First-principles data

Task: estimate the r2SCAN+rVV10 result for the reaction Al-O + NH3 → Al-NH2 + H-O of one molecule with one Al-O bond in vitreous HfAl2O5 (at one 1.79 Å bond picked as typical, with the attacked Al bonded to 4 O, and the leaving O to 1 Al and 2 Hf at angles of 120° and 128° to the bond, with the molecule beside it, before it reacts) (remark: a learned potential made the glass; other bonds change too).
Answer: distance from the attacked Al to the leaving O 1.79 Å, distance from the attacked Al to the molecule's N 3.02 Å, distance from the molecule's N to the transferred H 1.02 Å and distance from the leaving O to the transferred H 3.67 Å

Task: estimate the r2SCAN+rVV10 result for the reaction Al-O + HF → Al-F + H-O of one molecule with one Al-O bond in vitreous Zr2Al2O7 (at one 1.74 Å bond picked for a low transition state, with the attacked Al bonded to 4 O, and the leaving O to 2 Al and 1 Zr at angles of 115° and 129° to the bond, in the product) (remark: a learned potential made the glass; other bonds change too; the molecule splits at another bond first; the attacked bond doesn't fully break).
Answer: distance from the attacked Al to the leaving O 1.89 Å, distance from the attacked Al to the molecule's F 1.80 Å, distance from the molecule's F to the transferred H 2.26 Å and distance from the leaving O to the transferred H 1.00 Å

Q: What does r2SCAN+rVV10 give for the reaction Al-O + HF → Al-F + H-O of one molecule with one Al-O bond in vitreous Al2O3 (product state at one 1.85 Å bond chosen for a low-energy transition state, attacked Al bonded to 5 O, leaving O bonded to 3 Al at 92° and 145° to that bond) (remark: a learned potential made the glass; the attacked bond doesn't fully break)?
A: The distance from the attacked Al to the leaving O is 2.20 Å, the distance from the attacked Al to the molecule's F is 1.87 Å, the distance from the molecule's F to the transferred H is 1.47 Å and the distance from the leaving O to the transferred H is 1.01 Å.

Q: What does r2SCAN+rVV10 give for the reaction Al-O + H2O → Al-OH + H-O of one molecule with one Al-O bond in vitreous MgAl2O4 (at one 1.82 Å bond picked as typical, with the attacked Al bonded to 5 O, and the leaving O to 2 Al and 1 Mg at angles of 98° and 116° to the bond, in the product) (remark: a learned potential made the glass; other bonds change too; the molecule falls apart with no barrier)?
A: The distance from the attacked Al to the leaving O is 3.55 Å, the distance from the attacked Al to the molecule's O is 1.96 Å, the distance from the molecule's O to the transferred H is 1.65 Å and the distance from the leaving O to the transferred H is 0.97 Å.

Task: estimate the r2SCAN+rVV10 result for the reaction Al-O + H2O → Al-OH + H-O of one molecule with one Al-O bond in amorphous Al2SiO5 (at one 1.92 Å bond picked for a low transition state, with the attacked Al bonded to 5 O, and the leaving O to 3 Al at angles of 124° and 127° to the bond, with the molecule beside it, before it reacts) (remark: a learned potential made the glass).
Answer: distance from the attacked Al to the leaving O 1.95 Å, distance from the attacked Al to the molecule's O 1.93 Å, distance from the molecule's O to the transferred H 0.97 Å and distance from the leaving O to the transferred H 2.40 Å